According to r2SCAN+rVV10 with HSE06 band edges, Ni(Mg) in MgCd2Te3 in Cc has an emission FWHM at 300 K for hole capture in charge state -1 of 0.22 eV.

At the r2SCAN with HSE06 band edges level, v(O) in Ba2SrSeO6 in Fm-3m (remark: further charges may be stable) shows an emission FWHM at 300 K for hole capture in charge state 0 of 0.71 eV.

At the r2SCAN with HSE06 band edges level, v(B) in Ba3(BO3)As in P63/mmc (remark: further charges may be stable) shows an emission FWHM at 300 K for electron capture in charge state -2 of 0.42 eV.

According to r2SCAN+rVV10 with HSE06 band edges, v(Te) in copper indium ditelluride (CuInTe2) in I-42d has an emission FWHM at 300 K for hole capture in charge state -1 of 0.23 eV.

According to r2SCAN with HSE06 band edges, F(O) in BaAl2O(BO3)2 in R32 (at (0, 0, 0.5) on the 3b Wyckoff position) has an emission FWHM at 300 K for hole capture in charge state -1 of 0.89 eV.

At the r2SCAN+rVV10 with HSE06 band edges level, Se vacancy in AgGaSiSe4 in I-4 shows an emission FWHM at 300 K for hole capture in charge state -1 of 0.28 eV.

At the DD-RSH-CAM level, Hf on Li's site in ferroelectric LiNbO3 in R3c shows an emission FWHM at 300 K for hole capture in charge state +2 of 0.66 eV.

According to r2SCAN with HSE06 band edges, N(O) in Sc11Nb3O24 in P1 (1a position with (x, y, z) = (0.59, 0.66, 0.62)) has an emission FWHM at 300 K for electron capture in charge state 0 of 0.73 eV.

At the DD-RSH-CAM level, Ga(Sc) in ordered Sc0.25Ga0.75N in Cm shows an emission FWHM at 300 K for electron capture in charge state +1 of 0.55 eV.

At the r2SCAN+rVV10 with HSE06 band edges level, Zr(Y) in BaYAgSe3 in Cmcm (remark: further charges may be stable) shows an emission FWHM at 300 K for hole capture in charge state 0 of 0.32 eV.

According to r2SCAN with HSE06 band edges, Ni(Zr) in BZO (BaZrO3) in I4/mcm (remark: further charges may be stable) has an emission FWHM at 300 K for electron capture in charge state 0 of 0.68 eV.

At the r2SCAN with HSE06 band edges level, Ga on Sn's site in AlSnSbO6 in P-31c (remark: further charges may be stable) shows an emission FWHM at 300 K for electron capture in charge state 0 of 0.69 eV.